Computed values

| compound | space group | functional | remark | hole mass (harmonic mean over directions) [m_e] |
|---|---|---|---|---|
| ZnRa2TeO6 | #225 | DFT-PBEsol | doubtful | 1.545 |
| Ga2Ag2S3Te | #5 | WC | - | 0.254 |
| HfSrAs2O8 | #164 | TM | - | 2.459 |
| BaSbO3 | #2 | vdW-DF2 | doubtful | 0.718 |